[harmonic transition-state theory on RPBE//rev-vdW-DF2] the reaction CCCCC* → CCC* + C2* on Si-terminated C54-TiSi2(111) (remark: the surface itself rearranges; a much lower path may exist): log₁₀ of the forward rate constant kf (s⁻¹) at 200 °C = -1.0, log₁₀ of the forward rate constant kf (s⁻¹) at 300 °C = 1.6, log₁₀ of the forward rate constant kf (s⁻¹) at 400 °C = 3.5, log₁₀(k_−1/s⁻¹), reverse step, per site with θ = 1 for each reacting adsorbate, T = 300 °C = 6.3
[rev-vdW-DF2//r2SCAN+rVV10] monomeric trimethylaluminum on bare Cu2O(111), molecular adsorption, coverage 0.81 nm⁻² (remark: not checked against measurements; counts from the monomer, though the vapour can be largely dimers; at best metastable, as a reacted form is lower in r2SCAN+rVV10): adsorption energy, negative when adsorption is favourable = -2.08 eV
[a collision-limit estimate on r2SCAN-D4//PBE0-D3(BJ)] gas-phase reaction AuMe3(PEt3) → AuMe3 + PEt3 (remark: not checked against measurements): upper-limit estimate of log10(k∞ / s⁻¹) at T = 200 °C = -0.8, upper-limit estimate of log10(k∞ / s⁻¹) at T = 300 °C = 2.7, upper-limit estimate of log10(k∞ / s⁻¹) at T = 400 °C = 5.2
[r2SCAN with spin–orbit coupling + Boltzmann transport with a constant mean free path] La2Ni5B4 (space group C2/m, #12), r2SCAN-relaxed structure, b < c < a (remark: not checked against measurements): transverse orbital magnetoresistance Δρ/ρ at Bλ = 100 T nm (averaged over three axes) = 1.1 %, transverse orbital magnetoresistance Δρ/ρ at Bλ = 1000 T nm (averaged over three axes) = 36 %, orbital magnetoresistance with field parallel to current (average of three axes, B times mean free path = 100 T nm) = 0.54 %, orbital magnetoresistance with field parallel to current (average of three axes, B times mean free path = 1000 T nm) = 19 %
[r2SCAN+rVV10] Br-adsorbed Al(111) (θ = 14.5 Br/nm², initially adsorbate-free surface), surface area of 0.83 nm² per cell (remark: a rebuilt layer, which a real surface needn't reach; from a provisional projection): average ICOHP between added Br and its bonded Al neighbors (2 in all, at least one more than 0.6 Å above it) = -3.88 eV, average Br-Al bond order (ICOBI) for added Br bonded to 2 Al (at least one of them more than 0.6 Å above the Br) = 0.53
[TASK] interstitial O near the a-SiO2/a-InGaZnO4 interface, 2.9 Å into the amorphous InGaZnO4 from interface 2, bonded to 2 O + 1 Zn at charge +2, bonded to 1 In + 1 Si + 2 Zn at charge -2 (remark: one site in one model; the glass itself may hold the carrier; includes a wider rearrangement of the stack; not converged with the cell's size; an unsure charge correction; its depth differs with its charge; the same calculation in HSE06 missed its lab check): (0/-2) charge transition level above the VBM of amorphous InGaZnO4 = 0.82 eV
[LAK] LuNi4B (space group P6/mmm, #191) (remark: not checked against measurements): G/A (ballistic) across (0001) = 0.660 ×10¹⁵ S/m², G/A (ballistic) across (10-10) = 0.364 ×10¹⁵ S/m², G/A (ballistic) across (11-20) = 0.368 ×10¹⁵ S/m², G/A (ballistic) across (10-11) = 0.509 ×10¹⁵ S/m², mean ballistic G/A, averaged over all planes = 0.504 ×10¹⁵ S/m²
[harmonic transition-state theory on RPBE//rev-vdW-DF2] the reaction Ti(HI)(NH)I2* → Ti(NH)I2* + HI* on N/Ti-terminated TiN(100): log₁₀ of the forward rate constant kf (s⁻¹) at 200 °C = 13.0, log₁₀ of the forward rate constant kf (s⁻¹) at 300 °C = 12.9, log₁₀ of the forward rate constant kf (s⁻¹) at 400 °C = 12.8, log₁₀(k_−1/s⁻¹), reverse step, per site with θ = 1 for each reacting adsorbate, T = 300 °C = 10.9
[r2SCAN] coincidence interface of Ir(111) with β-Si3N4(0001), 25:3 coincidence cell, rotation angle 30°, Si3N4 strained by 3.2% and 3.2% (remark: an idealized interface): lowest formation energy of an interfacial Ir vacancy (against bulk Ir) = 0.36 eV, lowest formation energy of an interfacial Ir interstitial (against bulk Ir) = 1.64 eV
[ωB97M-V//r2SCAN+rVV10] F-covered amorphous HfO2 (6.7 F atoms/nm²), reaction Hf(CO)* + CO(g) → Hf(CO)2* at a top Hf atom (originally bonded to 5 F and 1 O), surface area of 1.19 nm² per cell (remark: not checked against measurements; a state may be metastable; one patch of a glass that a learned potential made; the surface is metastable, as it has a lower form): ΔE of ligand uptake = 0.27 eV
[ωB97M(2)//PBE0-D3(BJ)] gas-phase reaction [Mg(OtBu)2]2 → 2 Mg(OtBu)2 (remark: not checked against measurements): 298 K dissociation enthalpy = 298.9 kJ mol⁻¹
[scalar-relativistic r2SCAN] Pd–Ba pair (neutral atoms, isolated), energetically lowest electronic state obtained: energy separation of the two lowest-lying electronic configurations found at an internuclear distance of 0.5 Å = 0.56 eV, energy separation of the two lowest-lying electronic configurations found at an internuclear distance of 0.7 Å = 0.07 eV, energy separation of the two lowest-lying electronic configurations found at an internuclear distance of 0.8 Å = 0.01 eV, energy separation of the two lowest-lying electronic configurations found at an internuclear distance of 0.9 Å = 0.68 eV, energy separation of the two lowest-lying electronic configurations found at an internuclear distance of 1.3 Å = 0.92 eV, energy separation of the two lowest-lying electronic configurations found at an internuclear distance of 1.4 Å = 0.81 eV